DFT results

Nb$_2$Ni$_4$O$_9$ (Pbcn, #60), V$_{\mathrm{Ni}}^{×}$ / r²SCAN+U / ΔM$_{tot}$ per vacancy: 4 Bohr magnetons
B$_4$LaRe (Pbam, #55) / r²SCAN+rVV10 / shear modulus: 178 GPa / Young's modulus: 418 GPa
Cu2InGaO4 (P-3m1) / HSE / calculated electronic band gap: 1.87 eV
Cu$_{27}$Pb$_2$Sb$_4$Sn$_{24}$ (C2/m, #12) / r²SCAN / calculated density: 8.17 g/cm3 / cohesive energy: 3.45 eV/atom / N(E$_F$): 0.35 per eV per atom
LaSn (Cmcm, #63) / r²SCAN / magnetic moment: 0.00 μ_B/atom
AcInO$_3$ (Pnma, #62) / HSE / calculated electronic band gap: 3.92 eV
GaLa$_2$N$_3$(010) surface (C2/c, #15) / r²SCAN+rVV10 (remark: about 1.5 eV more on a face of like energy) / ionization potential (semilocal DFT): 2.51 eV / CBM depth below vacuum (semi-local functional): 0.44 eV
BaBi$_{24}$Pd$_7$Rh (R3, #146) / r²SCAN+rVV10 / ΔE$_f$: -0.21 eV/atom
KNbTe$_2$ (R3m, #160) / r²SCAN+rVV10 / ΔE$_f$: -0.79 eV/atom
Ba$_3$PtS$_4$Se$_2$Zr (Cc, #9) / r²SCAN / calculated density: 5.40 g/cm3 / signed distance to the hull of all other phases (positive above): 57 meV atom⁻¹ / cohesive energy: 5.01 eV/atom
rhombohedral barium nickel trioxide (R-3m) / r²SCAN+U / ΔE$_f$: -1.84 eV/atom
CuNi$_{12}$VZn$_2$(112) surface (P4/mmm, #123) / r²SCAN / surface energy γ: 2.36 J m⁻²